DFT results

the CsCu2Sb(001) surface (C2/m) was studied in r²SCAN+rVV10, where its surface energy σ equals 0.16 J m⁻². the As2Se7Sr10(010) surface (P21/c) was studied in r2SCAN (remark: may be polar), where its surface energy σ equals 0.73 J m⁻². Within r2SCAN, the (100) surface of Cr2O3 (Pbcn) is found to have a surface energy σ of 1.44 J m⁻². the Gd5IrTe4(110) surface (I4/m) was studied in r²SCAN+rVV10, where its surface energy σ equals 0.69 J m⁻². the BaO48Sr16W8Zn7(011) surface (P-1) was studied in r2SCAN (remark: perhaps lowered by a distortion), where its surface energy σ equals 1.37 J m⁻². The (210) surface of CuGe4Te4 (P-43m) was studied in r2SCAN (remark: perhaps lowered by a distortion), where its surface energy σ equals 0.16 J m⁻². Within r²SCAN+rVV10, the (110) facet of LiGaS2 (lithium gallium disulfide) (I-42d) is found to have a surface energy σ of 0.69 J m⁻². the ThCr2Si2-type As2BaPd2(112) surface was studied in r2SCAN, where its surface energy σ equals 0.57 J m⁻². The (0001) surface of SrCa2PSI (P3m1) was studied in r2SCAN, where its surface energy σ equals 0.33 J m⁻². Within r2SCAN, the W3ZnZr(001) surface (P4mm) is found to have a surface energy σ of 1.57 J m⁻². Within r2SCAN, the BCuPb2S4(101) surface (I-4) (remark: perhaps lowered by a distortion) is found to have a surface energy σ of 0.17 J m⁻². the IO6Zn3(11-20) surface (R3) was studied in r2SCAN, where its surface energy σ equals 0.56 J m⁻². the B30Nb13ReTi(10-10) surface (P-6m2) was studied in r2SCAN, where its surface energy σ equals 2.58 J m⁻². the ordered Sn0.0625Ge0.5625Si0.375(111) surface (F-43m) was studied in r2SCAN (remark: may be polar), where its surface energy σ equals 1.30 J m⁻². the Bi2Ru8ScZr5(112) surface (P4/mmm) was studied in r²SCAN+rVV10, where its surface energy σ equals 2.19 J m⁻². Within r2SCAN, the AgO2Y(10-17) surface (R-3m) (remark: perhaps lowered by a distortion) is found to have a surface energy σ of 0.97 J m⁻². The (0001) surface of NaTa(BO3)2 (R-3) was studied in r2SCAN, where its surface energy σ equals 0.40 J m⁻². the AuOTi2(10-11) surface (P63/mmc) was studied in r2SCAN, where its surface energy σ equals 1.25 J m⁻². the Ga9Ni2Sc3(001) surface (Immm) (treated as non-magnetic) was studied in r2SCAN, where its surface energy σ equals 1.19 J m⁻². Within r2SCAN, the KPt5(30-31) surface (P6/mmm) is found to have a surface energy σ of 1.29 J m⁻². Within r2SCAN, the (102) surface of VRe2 (I4/mmm) is found to have a surface energy σ of 3.58 J m⁻². the AuMnPd(001) surface (P1) was studied in r2SCAN, where its surface energy σ equals 1.11 J m⁻². Within r2SCAN, the (111) surface of CoPt (Cmcm) is found to have a surface energy σ of 1.91 J m⁻². Within r2SCAN, the (021) surface of Pb2V2O7 (C2/m) is found to have a surface energy σ of 0.33 J m⁻².